DFT results

Q: What does DFT (r2SCAN) give for orthorhombic Au13Cu3 (#38)?
A: The states at the Fermi level per eV per atom of its element (Cu 3d) is 0.089 and the states at the Fermi level per eV per atom of its element (Au 5d) is 0.086.

Task: estimate the DFT (r2SCAN) result for trigonal In2Zn2Sr3Ge4 (#164).
Answer: states at the Fermi level per eV per atom of its element (Sr 4d) 0.082, states at the Fermi level per eV per atom of its element (Zn 3d) 0.001, states at the Fermi level per eV per atom of its element (In 5s) 0.020, states at the Fermi level per eV per atom of its element (In 5p) 0.012, states at the Fermi level per eV per atom of its element (Ge 4s) 0.004 and states at the Fermi level per eV per atom of its element (Ge 4p) 0.037

Task: estimate the DFT (r2SCAN) result for cubic InZr6Mg (#200).
Answer: states at the Fermi level per eV per atom of its element (Zr 4d) 0.47, states at the Fermi level per eV per atom of its element (In 5s) 0.026 and states at the Fermi level per eV per atom of its element (In 5p) 0.13

Task: estimate the DFT (r2SCAN) result for orthorhombic Pt5CoSc6 (#65).
Answer: states at the Fermi level per eV per atom of its element (Sc 3d) 0.37, states at the Fermi level per eV per atom of its element (Co 3d) 0.15 and states at the Fermi level per eV per atom of its element (Pt 5d) 0.21

Q: What does r²SCAN+rVV10 give for rhombohedral TlFrH (#166)?
A: The states at the Fermi level per eV per atom of its element (Tl 6s) is 0.001, the states at the Fermi level per eV per atom of its element (Tl 6p) is 0.18 and the states at the Fermi level per eV per atom of its element (H 1s) is 0.00.

Task: estimate the DFT (r2SCAN) result for Fe3CoPt4 (Pmma).
Answer: states at the Fermi level per eV per atom of its element (Fe 3d) 0.80, states at the Fermi level per eV per atom of its element (Co 3d) 0.63 and states at the Fermi level per eV per atom of its element (Pt 5d) 0.25

Task: estimate the DFT (r2SCAN) result for monoclinic MnAgS2 (#12).
Answer: states at the Fermi level per eV per atom of its element (Ag 4d) 0.022, states at the Fermi level per eV per atom of its element (Mn 3d) 0.32 and states at the Fermi level per eV per atom of its element (S 3p) 0.23

Q: What does DFT (r2SCAN) give for tetragonal InTcPu2 (#123)?
A: The states at the Fermi level per eV per atom of its element (Pu 6d) is 0.42, the states at the Fermi level per eV per atom of its element (Pu 5f) is 1.46, the states at the Fermi level per eV per atom of its element (Tc 4d) is 0.32, the states at the Fermi level per eV per atom of its element (In 5s) is 0.047 and the states at the Fermi level per eV per atom of its element (In 5p) is 0.40.

Task: estimate the DFT (r2SCAN) result for trigonal Zr2N (#164).
Answer: states at the Fermi level per eV per atom of its element (Zr 4d) 0.78 and states at the Fermi level per eV per atom of its element (N 2p) 0.11

Q: What does DFT (r2SCAN) give for trigonal IrRu2O6 (#150)?
A: The states at the Fermi level per eV per atom of its element (Ru 4d) is 0.72, the states at the Fermi level per eV per atom of its element (Ir 5d) is 0.62 and the states at the Fermi level per eV per atom of its element (O 2p) is 0.19.

Task: estimate the DFT (r2SCAN) result for YAgAu4 (P6/mmm).
Answer: states at the Fermi level per eV per atom of its element (Y 4d) 0.73, states at the Fermi level per eV per atom of its element (Ag 4d) 0.055 and states at the Fermi level per eV per atom of its element (Au 5d) 0.083

Task: estimate the DFT (r2SCAN) result for Sc3Zr3FeSb2 (P-62m).
Answer: states at the Fermi level per eV per atom of its element (Sc 3d) 0.48, states at the Fermi level per eV per atom of its element (Zr 4d) 0.70, states at the Fermi level per eV per atom of its element (Fe 3d) 0.42, states at the Fermi level per eV per atom of its element (Sb 5s) 0.005 and states at the Fermi level per eV per atom of its element (Sb 5p) 0.078

Task: estimate the r²SCAN+rVV10 result for rhombohedral BiSn2Zn (#160).
Answer: states at the Fermi level per eV per atom of its element (Zn 3d) 0.009, states at the Fermi level per eV per atom of its element (Sn 5s) 0.065, states at the Fermi level per eV per atom of its element (Sn 5p) 0.38, states at the Fermi level per eV per atom of its element (Bi 6s) 0.036 and states at the Fermi level per eV per atom of its element (Bi 6p) 0.39

Task: estimate the r²SCAN+U result for tetragonal NpAg3F8 (#139).
Answer: states at the Fermi level per eV per atom of its element (Ag 4d) 1.61, states at the Fermi level per eV per atom of its element (Np 6d) 0.025, states at the Fermi level per eV per atom of its element (Np 5f) 1.01 and states at the Fermi level per eV per atom of its element (F 2p) 0.22

Q: What does DFT (r2SCAN) give for monoclinic Ag4SF4 (#12)?
A: The states at the Fermi level per eV per atom of its element (Ag 4d) is 0.47, the states at the Fermi level per eV per atom of its element (S 3p) is 1.13 and the states at the Fermi level per eV per atom of its element (F 2p) is 0.18.

Q: What does r²SCAN+U give for monoclinic IrCuLa2O6 (#11)?
A: The states at the Fermi level per eV per atom of its element (La 5d) is 0.023, the states at the Fermi level per eV per atom of its element (La 4f) is 0.008, the states at the Fermi level per eV per atom of its element (Cu 3d) is 0.013, the states at the Fermi level per eV per atom of its element (Ir 5d) is 0.85 and the states at the Fermi level per eV per atom of its element (O 2p) is 0.085.

Task: estimate the DFT (r2SCAN) result for tetragonal Al3Ni12Fe (#123).
Answer: states at the Fermi level per eV per atom of its element (Fe 3d) 0.23, states at the Fermi level per eV per atom of its element (Ni 3d) 0.51 and states at the Fermi level per eV per atom of its element (Al 3p) 0.14

Task: estimate the r²SCAN+rVV10 result for tetragonal RhLa3Te2 (#139).
Answer: states at the Fermi level per eV per atom of its element (La 5d) 0.98, states at the Fermi level per eV per atom of its element (La 4f) 0.076, states at the Fermi level per eV per atom of its element (Rh 4d) 0.28, states at the Fermi level per eV per atom of its element (Te 5s) 0.002 and states at the Fermi level per eV per atom of its element (Te 5p) 0.044

Q: What does DFT (r2SCAN) give for trigonal AuPd9Ca3B2 (#164)?
A: The states at the Fermi level per eV per atom of its element (Ca 3d) is 0.18, the states at the Fermi level per eV per atom of its element (Pd 4d) is 0.12, the states at the Fermi level per eV per atom of its element (Au 5d) is 0.074 and the states at the Fermi level per eV per atom of its element (B 2p) is 0.34.

Q: What does DFT (r2SCAN) give for orthorhombic Ga2In4Ba (#65)?
A: The states at the Fermi level per eV per atom of its element (Ba 5d) is 0.39, the states at the Fermi level per eV per atom of its element (In 5s) is 0.13, the states at the Fermi level per eV per atom of its element (In 5p) is 0.27, the states at the Fermi level per eV per atom of its element (Ga 4s) is 0.074 and the states at the Fermi level per eV per atom of its element (Ga 4p) is 0.30.

Q: What does DFT (r2SCAN) give for tetragonal AlTaIr2 (#123)?
A: The states at the Fermi level per eV per atom of its element (Ir 5d) is 0.27, the states at the Fermi level per eV per atom of its element (Ta 5d) is 0.75 and the states at the Fermi level per eV per atom of its element (Al 3p) is 0.098.

Q: What does DFT (r2SCAN) give for orthorhombic Ga2Ag4Sr (#65)?
A: The states at the Fermi level per eV per atom of its element (Sr 4d) is 0.49, the states at the Fermi level per eV per atom of its element (Ag 4d) is 0.057, the states at the Fermi level per eV per atom of its element (Ga 4s) is 0.054 and the states at the Fermi level per eV per atom of its element (Ga 4p) is 0.60.

Q: What does r²SCAN+U give for monoclinic CrAg3Cl2F6 (#12)?
A: The states at the Fermi level per eV per atom of its element (Ag 4d) is 0.40, the states at the Fermi level per eV per atom of its element (Cr 3d) is 0.53, the states at the Fermi level per eV per atom of its element (Cl 3p) is 0.35 and the states at the Fermi level per eV per atom of its element (F 2p) is 0.090.

Task: estimate the DFT (r2SCAN) result for tetragonal Ni2YbSi2 (#139).
Answer: states at the Fermi level per eV per atom of its element (Yb 5d) 0.59, states at the Fermi level per eV per atom of its element (Yb 4f) 2.44, states at the Fermi level per eV per atom of its element (Ni 3d) 0.73 and states at the Fermi level per eV per atom of its element (Si 3p) 0.39